DFT results

| crystal | symmetry | system | functional | remark | maximum zone-center phonon frequency (no LO-TO splitting) [cm^-1] |
|---|---|---|---|---|---|
| AlCuNiTa | F-43m, no. 216 | - | r²SCAN | without LO-TO splitting | 293 |
| ordered TiS0.5Se1.5 | P-3m1, no. 164 | - | vdW-DF-cx | without LO-TO splitting | 359 |
| MgYNiCu | F-43m | - | MACE-MPA-0 (machine-learned potential) | without LO-TO splitting | 208 |
| zincblende cobalt mononitride | - | under 6 GPa pressure | r²SCAN | without LO-TO splitting | 666 |
| Sc2AlTl | Fm-3m | - | PET-OMat-S (machine-learned potential) | without LO-TO splitting | 229 |
| BBr3 | P63/m | at 2 GPa | rVV10 | without LO-TO splitting | 757 |
| Ti2VHfN4 | Cmmm, no. 65 | - | PET-OMAD-S (machine-learned potential) | without LO-TO splitting | 634 |
| AlB2-type ScB2 | P6/mmm | +1.6% biaxial strain in the (0001) plane | HSE06 | without LO-TO splitting | 783 |